{"formula": "YTi4N5", "sg": "P3", "xc": "r2SCAN meta-GGA", "ΔE_f [eV/atom]": -1.85}
{"formula": "Mn2Sc2Se5", "sg": "C2/c", "xc": "r2SCAN+rVV10", "ΔE_f [eV/atom]": -1.48}
{"formula": "Cu2ZnMn(AsO4)2", "sg": "P1", "xc": "r2SCAN+U", "ΔE_f [eV/atom]": -1.37}
{"formula": "K2Ba3Nb2Re2O13", "sg": "Cmcm", "xc": "r2SCAN meta-GGA", "ΔE_f [eV/atom]": -2.59}
{"formula": "TiF3 (titanous fluoride)", "sg": "C2/c", "experimental value": "TiF3 (R-3c): formation enthalpy = -1435.5 kJ/mol (298.15 K)", "xc": "r2SCAN+U+rVV10", "ΔE_f [eV/atom]": -3.68}
{"formula": "Nb3Tc", "sg": "Fm-3m", "xc": "r2SCAN meta-GGA", "ΔE_f [eV/atom]": -0.21}
{"formula": "MnMoF5", "sg": "P1", "xc": "r2SCAN+U", "ΔE_f [eV/atom]": -2.79}
{"formula": "delta-yttrium(II) hydride", "sg": "Fm-3m", "experimental value": "formation enthalpy = -54 kcal/mol, or -0.781 eV/atom (298.15 K)", "xc": "r2SCAN meta-GGA", "ΔE_f [eV/atom]": -0.80}
{"formula": "NaZnAl2N3", "sg": "Pnc2", "xc": "r2SCAN meta-GGA", "ΔE_f [eV/atom]": -0.96}
{"formula": "La2PtBiSb", "sg": "P-6m2", "xc": "r2SCAN+D4", "ΔE_f [eV/atom]": -1.18}
{"formula": "Hg2OS", "sg": "R3m", "xc": "r2SCAN+rVV10", "ΔE_f [eV/atom]": -0.37}
{"formula": "Pd2Se3", "sg": "C2/c", "case": "no spin", "xc": "r2SCAN+rVV10", "ΔE_f [eV/atom]": -0.31}
{"formula": "Ti8Fe16AlSi7", "sg": "Fm-3m", "xc": "r2SCAN meta-GGA", "ΔE_f [eV/atom]": -0.49}
{"formula": "Hf3N4 (trihafnium tetranitride)", "sg": "Pnma", "xc": "r2SCAN meta-GGA", "ΔE_f [eV/atom]": -1.80}
{"formula": "W2MnB2", "sg": "P4/mbm", "xc": "r2SCAN meta-GGA", "ΔE_f [eV/atom]": -0.43}
{"formula": "TlBiO4", "sg": "P2/c", "xc": "r2SCAN meta-GGA", "ΔE_f [eV/atom]": -0.83}
{"formula": "TiTa2AgZnSn2Ge", "sg": "P4/nmm", "xc": "r2SCAN meta-GGA", "ΔE_f [eV/atom]": -0.07}
{"formula": "NaCl-type thorium nitride", "experimental value": "formation enthalpy = -391.2 kJ/mol, or -2.027 eV/atom (298 K)", "xc": "DFT-LDA", "ΔE_f [eV/atom]": -1.85}
{"formula": "Fe3NS2", "sg": "I-4m2", "xc": "r2SCAN meta-GGA", "ΔE_f [eV/atom]": -0.34}
{"formula": "K3Na(SeS)(CO3)", "sg": "P1", "xc": "r2SCAN meta-GGA", "ΔE_f [eV/atom]": -1.55}
{"formula": "Cr2SiOSe4", "sg": "R3m", "xc": "r2SCAN+rVV10", "ΔE_f [eV/atom]": -1.14}
{"formula": "Zn3AlAs3", "sg": "P42/nmc", "xc": "r2SCAN+rVV10", "ΔE_f [eV/atom]": -0.29}
{"formula": "Sc4B3Bi", "sg": "Cmmm", "xc": "r2SCAN meta-GGA", "ΔE_f [eV/atom]": -0.38}
{"formula": "Na3In2", "sg": "P4132", "xc": "r2SCAN meta-GGA", "ΔE_f [eV/atom]": -0.19}